First-principles data

We ran HSE on BeB2C2 in Pmmn and found that its calculated bandgap energy is 1.10 eV.
We ran HSE on Cu2P2O7 in Fdd2 and found that its calculated bandgap energy is 4.11 eV.
We ran r²SCAN on Ir3Cu5 in P4132 and found that its calculated bandgap energy is 0.00 eV.
We ran HSE on ClF·HF in P2_1 and found that its calculated bandgap energy is 4.62 eV.
We ran HSE on MoP2S2 in P63/mmc and found that its calculated bandgap energy is 1.11 eV.
We ran HSE on tetragonal WO3 in P4/ncc and found that its calculated bandgap energy is 2.40 eV. In the lab, WO3 (P21/c) shows a band gap of 2.8 eV (n-type).
When Sc3HO2S2 in P3m1 is calculated with HSE, the calculated bandgap energy is 2.96 eV.
When Na15CaIn4O9F11 in Pm is calculated with HSE, the calculated bandgap energy is 1.52 eV.